DFT results

According to WC, GeSn₄SiN₈ (Pm) (remark: doubtful: it includes the strain energy of another functional's geometry) has an alloy formation enthalpy from the Pm parent compounds GeSi₅N₈ and GeSn₅N₈ of 44.45 meV per atom. According to LDA, GeSn₃Si₂N₈ (Pm) (remark: doubtful: it includes the strain energy of another functional's geometry) has an alloy formation enthalpy from the Pm parent compounds GeSi₅N₈ and GeSn₅N₈ of 69.26 meV per atom.